Q: What does r²SCAN give for Sc6AsS5 [C2/m]?
A: The Wulff shape elongation is 1, the flatness of the equilibrium crystal shape is 1.001, the mean specific surface energy of the Wulff polyhedron is 0.65 J m⁻², the formation energy of a 5 nm nanoparticle is -1.921 eV/atom and the equilibrium crystal shape (ECS) sphericity Ψ is 0.81.

Task: estimate the r²SCAN result for ordered Hf0.5Zr0.5TiP [I4mm].
Answer: Wulff shape elongation 1.12, flatness of the equilibrium crystal shape 1, dominant facet family's share of the equilibrium crystal shape (ECS) area 48 %, mean specific surface energy of the Wulff polyhedron 2.07 J m⁻², formation energy of a 5 nm nanoparticle -0.976 eV/atom and equilibrium crystal shape (ECS) sphericity Ψ 0.95

Task: estimate the r2SCAN+rVV10 result for Bi3CuTi5 [P6_3/mcm].
Answer: Wulff shape elongation 1.16, flatness of the equilibrium crystal shape 1, dominant facet family's share of the equilibrium crystal shape (ECS) area 57 %, mean specific surface energy of the Wulff polyhedron 1.31 J m⁻², formation energy of a 5 nm nanoparticle -0.055 eV/atom and equilibrium crystal shape (ECS) sphericity Ψ 0.93

Q: What does r2SCAN+rVV10 give for stannite HgCu2GeS4 [I-42m]?
A: The Wulff shape elongation is 1, the flatness of the equilibrium crystal shape is 1.29, the mean specific surface energy of the Wulff polyhedron is 0.599 J m⁻² and the formation energy of a 5 nm nanoparticle is -0.281 eV/atom.

Task: estimate the r2SCAN+rVV10 result for PtLa3Si3 [Imm2].
Answer: Wulff shape elongation 1.1, flatness of the equilibrium crystal shape 1.34, dominant facet family's share of the equilibrium crystal shape (ECS) area 54 %, mean specific surface energy of the Wulff polyhedron 1.01 J m⁻², formation energy of a 5 nm nanoparticle -0.759 eV/atom and equilibrium crystal shape (ECS) sphericity Ψ 0.88

Task: estimate the r²SCAN result for MnNdO4 [I4_1/amd].
Answer: Wulff shape elongation 2.14, flatness of the equilibrium crystal shape 1, dominant facet family's share of the equilibrium crystal shape (ECS) area 73 %, mean specific surface energy of the Wulff polyhedron 0.72 J m⁻², formation energy of a 5 nm nanoparticle -2.501 eV/atom and equilibrium crystal shape (ECS) sphericity Ψ 0.806

Task: estimate the r²SCAN result for Al2MgGeN4 [I-42m].
Answer: Wulff shape elongation 1, flatness of the equilibrium crystal shape 1, dominant facet family's share of the equilibrium crystal shape (ECS) area 64 %, mean specific surface energy of the Wulff polyhedron 2.247 J m⁻², formation energy of a 5 nm nanoparticle -0.940 eV/atom and equilibrium crystal shape (ECS) sphericity Ψ 0.90

Task: estimate the r²SCAN result for Zr4MnCu [P4/mcc].
Answer: Wulff shape elongation 1.02 and flatness of the equilibrium crystal shape 1

Q: What does r²SCAN give for UZr2N3 [Pnma]?
A: The Wulff shape elongation is 1.08, the flatness of the equilibrium crystal shape is 1.03, the dominant facet family's share of the equilibrium crystal shape (ECS) area is 36 %, the mean specific surface energy of the Wulff polyhedron is 1.506 J m⁻², the formation energy of a 5 nm nanoparticle is -1.625 eV/atom and the equilibrium crystal shape (ECS) sphericity Ψ is 0.84.

Q: What does r²SCAN give for hexagonal zirconium(II) oxide?
A: The Wulff shape elongation is 1, the flatness of the equilibrium crystal shape is 1.13, the dominant facet family's share of the equilibrium crystal shape (ECS) area is 58 %, the mean specific surface energy of the Wulff polyhedron is 1.719 J m⁻², the formation energy of a 5 nm nanoparticle is -2.727 eV/atom and the equilibrium crystal shape (ECS) sphericity Ψ is 0.93.

Task: estimate the r2SCAN+rVV10 result for Ba3Au3Zn [C2/m].
Answer: Wulff shape elongation 1.09, flatness of the equilibrium crystal shape 1.149, dominant facet family's share of the equilibrium crystal shape (ECS) area 26 %, mean specific surface energy of the Wulff polyhedron 0.61 J m⁻², formation energy of a 5 nm nanoparticle -0.505 eV/atom and equilibrium crystal shape (ECS) sphericity Ψ 0.92

Task: estimate the r2SCAN+rVV10 result for Zr2CuSb3 [P-4m2] (remark: with most of the surface rearranged).
Answer: Wulff shape elongation 1, flatness of the equilibrium crystal shape 1.25, dominant facet family's share of the equilibrium crystal shape (ECS) area 35 %, mean specific surface energy of the Wulff polyhedron 1.12 J m⁻², formation energy of a 5 nm nanoparticle -0.348 eV/atom and equilibrium crystal shape (ECS) sphericity Ψ 0.92

Task: estimate the r²SCAN result for Ni2B [I4/mcm].
Answer: Wulff shape elongation 1, flatness of the equilibrium crystal shape 1, mean specific surface energy of the Wulff polyhedron 2.46 J m⁻², formation energy of a 5 nm nanoparticle -0.125 eV/atom and equilibrium crystal shape (ECS) sphericity Ψ 0.96

Task: estimate the r2SCAN+rVV10 result for Bi2SnPt3 [Cmcm].
Answer: Wulff shape elongation 1.27, flatness of the equilibrium crystal shape 1.18, dominant facet family's share of the equilibrium crystal shape (ECS) area 25 %, mean specific surface energy of the Wulff polyhedron 1.00 J m⁻², formation energy of a 5 nm nanoparticle -0.196 eV/atom and equilibrium crystal shape (ECS) sphericity Ψ 0.94

Q: What does r²SCAN give for ZrCaN2 [R-3m]?
A: The Wulff shape elongation is 1.04, the flatness of the equilibrium crystal shape is 1, the dominant facet family's share of the equilibrium crystal shape (ECS) area is 100 %, the mean specific surface energy of the Wulff polyhedron is 1.06 J m⁻² and the equilibrium crystal shape (ECS) sphericity Ψ is 0.81.

Q: What does r2SCAN+rVV10 give for Zr5CuBi3 [P63/mcm]?
A: The Wulff shape elongation is 1.16, the flatness of the equilibrium crystal shape is 1, the dominant facet family's share of the equilibrium crystal shape (ECS) area is 55 %, the mean specific surface energy of the Wulff polyhedron is 1.385 J m⁻², the formation energy of a 5 nm nanoparticle is -0.272 eV/atom and the equilibrium crystal shape (ECS) sphericity Ψ is 0.93.